BeCu3Li2 (P4/mmm) by DFT-r2SCAN → formation enthalpy 0.0 eV/atom
PbLu2C (P6_3/mmc) by r2SCAN+rVV10 → formation enthalpy -0.7 eV/atom
BiPb2Ba6 (I4mm) by DFT-r2SCAN → formation enthalpy -0.8 eV/atom
osmium dioxide (OsO2) (P4_2/mnm) by DFT-r2SCAN → formation enthalpy -1.0 eV/atom [observed: formation enthalpy -294.55 kJ/mol, or -1.0176 eV/atom (298 K)]
Ca2YAg3Pb3 (P-6m2) by DFT-PBEsol → formation enthalpy -0.4 eV/atom
RhPtPbSb (P3m1) by DFT-r2SCAN → formation enthalpy -0.4 eV/atom
PbTh2 (I4/mcm) by DFT-r2SCAN → formation enthalpy -0.4 eV/atom
Hf3Mo3Ge2As (P-6) by DFT-r2SCAN → formation enthalpy -0.6 eV/atom
K2PtTe2 (Immm) by r2SCAN+rVV10 → formation enthalpy -0.9 eV/atom
Sn4As3 (R-3m) by DFT-r2SCAN → formation enthalpy -0.1 eV/atom
Ir3Co2Th (P6/mmm) by DFT-r2SCAN → formation enthalpy -0.4 eV/atom
NbTe (Pmmn) by r2SCAN+rVV10 → formation enthalpy -0.1 eV/atom
Sr2CuSbI2 (R3m) by r2SCAN+rVV10 → formation enthalpy -1.4 eV/atom
K3Na3NO2Br5 (P1) by DFT-r2SCAN → formation enthalpy -1.6 eV/atom
maslovite (PtBiTe) by r2SCAN+rVV10 → formation enthalpy -0.4 eV/atom
InSrCl3 (Cmc2_1) by r2SCAN+rVV10 → formation enthalpy -2.1 eV/atom
Cu5Li9Si5 (R3m) by DFT-r2SCAN → formation enthalpy -0.3 eV/atom
AuCu3-type Tl3Y by DFT-r2SCAN → formation enthalpy -0.3 eV/atom
Ni3Th3Sb4 (I-43d) by r2SCAN+rVV10 → formation enthalpy -1.0 eV/atom
Mn2KSbSe (I4mm) by r2SCAN+rVV10 → formation enthalpy -0.7 eV/atom
InCu2Y2 (P4/mbm) by DFT-r2SCAN → formation enthalpy -0.4 eV/atom
NaKSb2S4 (P2/c) by r2SCAN+rVV10 → formation enthalpy -0.8 eV/atom
Bi2SrLi4Te (P4/mmm) by r2SCAN+rVV10 → formation enthalpy -0.9 eV/atom
LaCu2Si2 (I4/mmm) by DFT-r2SCAN → formation enthalpy -0.6 eV/atom
Al2Ir3La (P6/mmm) by DFT-r2SCAN → formation enthalpy -0.9 eV/atom
AlZn2NaO4 (I-42m) by DFT-r2SCAN → formation enthalpy -2.2 eV/atom
SrCuBiTe (P4/nmm) by DFT-PBE → formation enthalpy -0.6 eV/atom
ZnK2O2 (I4/mmm) by DFT-r2SCAN → formation enthalpy -1.4 eV/atom
silicon difluoride (SiF2) (C2/m) by r2SCAN+rVV10 → formation enthalpy -2.6 eV/atom
ScICl4 (C2/c) by r2SCAN+rVV10 → formation enthalpy -1.7 eV/atom
Zr3Sb (I-4) by DFT-r2SCAN → formation enthalpy -0.6 eV/atom
SnIrCa (P-62m) by DFT-r2SCAN → formation enthalpy -0.6 eV/atom